compound, space group, case, method, remark, E_surf [J/m^2]
monoclinic F4 Hg1 Na2, "C2/m, #12", "(001) surface, thickness t = 15.3 Å", SevenNet-0 (machine-learned potential), -, 0.2
cubic Al1 Cu1 Ir1 Ti1, "F-43m, #216", "(110) surface, thickness t = 8.5 Å", DFT (r2SCAN), -, 1.9
CaBiS2Cl, C2/m, "(100) surface, 13.2 Å film", DFT (r2SCAN), -, 0.4
tetragonal Ca4 Sr3 Zn1, "P4/mmm, #123", "(110) surface, thickness t = 13.7 Å", BEEF-vdW, doubtful: it includes the strain energy of another functional's geometry, 0.4